First-principles data

1. BiSeCl [Pnma], (101) surface: DFT (r2SCAN) surface formation energy 0.12 J/m²
2. orthorhombic BiO₃Rh [Cmcm, #63]: hybrid DFT (HSE06) magnetic moment per atom 0.00 μ_B/atom
3. AuGaAl [F-43m]: DFT (r2SCAN) heat of formation -0.35 eV/atom
4. monoclinic Mo₂O₄Rb [C2/c, #15]: DFT (r2SCAN) magnetic moment per atom 0.00 μ_B/atom